calcium ytterbium fluoride CaYbF₄ (P4/nmm) / r2SCAN meta-GGA / bulk modulus 90 GPa
calcium titanium silicate (C2/c) / r2SCAN meta-GGA / bulk modulus 136 GPa; vs experiment: bulk modulus 131.4 GPa (titanite structure, A2/a, isothermal, high-pressure phase, fit to data above 3.6 GPa, K' fixed at 4, high-pressure X-ray diffraction)
LiCu₅Be(BF₄)F₁₂ (P1̄) / r2SCAN+rVV10 / bulk modulus 65 GPa
lutetium scandium nickel boride LuScNi₃B₆ (Amm2) / r2SCAN meta-GGA / bulk modulus 210 GPa
terbium holmium bismuth oxide TbHo₂BiO₃ (C2/m) / r2SCAN meta-GGA / bulk modulus 109 GPa
ordered Zr₀.₅Ti₀.₅N (R3̄m) / r2SCAN meta-GGA / bulk modulus 270 GPa
Nb₁₂SnGeSb₂ (Fm3̄) / r2SCAN meta-GGA / bulk modulus 178 GPa
magnesium nitride chloride (I4̄2d) / r2SCAN meta-GGA / bulk modulus 63 GPa
Cs3Ta3O6(BO3)2 (P31m) / r2SCAN meta-GGA / bulk modulus 117 GPa
cubic BAs (F-43m) / r2SCAN meta-GGA / bulk modulus 141 GPa; vs experiment: bulk modulus 142 GPa (cubic, single crystal)
thorium ruthenium carbide ThRu₃C (Pm3̄m) / r2SCAN meta-GGA / bulk modulus 236 GPa
actinium cobalt gallium oxide Ac₂CoGaO₆ (Fm3̄m) / r2SCAN+U / bulk modulus 199 GPa
francium uranium tantalum oxide FrUTaO₆ (P2/c), NSP calculation / r2SCAN meta-GGA / bulk modulus 97 GPa
RbSrI3 (R-3) / r2SCAN+rVV10 / bulk modulus 12 GPa
YPd2In (Fm-3m) / r2SCAN meta-GGA / bulk modulus 114 GPa
fergusonite neodymium niobate / r2SCAN meta-GGA / bulk modulus 125 GPa